Simulation summary

DFT-r2SCAN predicts that the (001) surface of Hf2S in C2/m has a r²SCAN adsorption energy E_ads of molecularly adsorbed H₂O of -0.82 eV.
DFT-r2SCAN predicts that the (110) surface of Fe8Co in I4/mmm has a r²SCAN adsorption energy E_ads of molecularly adsorbed H₂O of -0.51 eV.
DFT-r2SCAN predicts that the (112) NiBe₃ surface in I4/mmm has a r²SCAN adsorption energy E_ads of molecularly adsorbed H₂O of -0.56 eV.
DFT-r2SCAN predicts that the (0001) Bi₃OSe₃ surface in P6₃/m has a r²SCAN adsorption energy E_ads of molecularly adsorbed H₂O of -0.23 eV.
DFT-r2SCAN predicts that the (011) surface of NiAuIn in Imma has a r²SCAN adsorption energy E_ads of molecularly adsorbed H₂O of -0.46 eV.
DFT-r2SCAN predicts that the (100) TiIrGe surface in Pnma has a r²SCAN adsorption energy E_ads of molecularly adsorbed H₂O of -1.09 eV.
DFT-r2SCAN predicts that the (100) ZrNbTe₄ surface in C2/m has a r²SCAN adsorption energy E_ads of molecularly adsorbed H₂O of -0.09 eV.
DFT-r2SCAN predicts that the (0001) surface of Nd2Cd7 in P-3m1 has a r²SCAN adsorption energy E_ads of molecularly adsorbed H₂O of -0.27 eV.
DFT-r2SCAN gives the (110) MnZn surface in Fd-3m a r²SCAN adsorption energy E_ads of molecularly adsorbed H₂O of -0.46 eV.
DFT-r2SCAN predicts that the (001) BiIn₃Te₄ surface in I4/mmm has a r²SCAN adsorption energy E_ads of molecularly adsorbed H₂O of -0.27 eV.
DFT-r2SCAN predicts that the (210) WFeB surface in Pnma has a r²SCAN adsorption energy E_ads of molecularly adsorbed H₂O of -0.97 eV.
DFT-r2SCAN predicts that the (10-10) BaSn₃ surface in P6₃/mmc has a r²SCAN adsorption energy E_ads of molecularly adsorbed H₂O of -0.59 eV.
DFT-r2SCAN predicts that the (110) MgCoSi₂ surface in Cmcm has a r²SCAN adsorption energy E_ads of molecularly adsorbed H₂O of -1.02 eV.
DFT-r2SCAN gives the (110) Hf₂Ni₂Pd surface in I4/mmm a r²SCAN adsorption energy E_ads of molecularly adsorbed H₂O of -1.09 eV.
DFT-r2SCAN gives the (0001) Hf₃Co₈Ga surface in R-3m a r²SCAN adsorption energy E_ads of molecularly adsorbed H₂O of -1.15 eV.
DFT-r2SCAN predicts that the (0001) Hf₂TiN surface in P6₃/mmc has a r²SCAN adsorption energy E_ads of molecularly adsorbed H₂O of -0.88 eV.
DFT-r2SCAN gives the (211) YCu₄Ge₂ surface in P4₂/mnm a r²SCAN adsorption energy E_ads of molecularly adsorbed H₂O of -1.08 eV.
DFT-r2SCAN gives the (10-17) Ta₂Cr₂C₃ surface in R-3m a r²SCAN adsorption energy E_ads of molecularly adsorbed H₂O of -0.76 eV.
DFT-r2SCAN gives the (001) surface of TaNbW in Fmm2 a r²SCAN adsorption energy E_ads of molecularly adsorbed H₂O of -0.65 eV.
DFT-r2SCAN gives the (130) Ta₄CoC₂ surface in Cmcm a r²SCAN adsorption energy E_ads of molecularly adsorbed H₂O of -0.93 eV.
DFT-r2SCAN gives the (112) NiZn₃ surface in I4/mmm a r²SCAN adsorption energy E_ads of molecularly adsorbed H₂O of -0.25 eV.